DFT results

- Nb$_5$Mg$_3$Ca (No. 8): DFT-r2SCAN volume 22 Å³ per atom
- ZnSnAs2 (R3m): r2SCAN+rVV10 shear modulus 33 GPa, Young's modulus 83 GPa [measured: ZnSnAs2 (I-42d): Young's modulus = 98 GPa]